| formula | symmetry | system | method | remark | formation energy [eV] |
|---|---|---|---|---|---|
| La3Rh4Ga2 | C2/m | neutral Rh vacancy (next to 3 Ga, 4 La and 3 Rh), 27-atom cell, from the pure elements | HSE06 | doubtful: it includes the strain energy of another functional's geometry | 1.58 |
| KAlC2O6 | R-3 | neutral O interstitial, 40-atom cell, μi = μi(pure element) | LDA | doubtful: it includes the strain energy of another functional's geometry | 1.57 |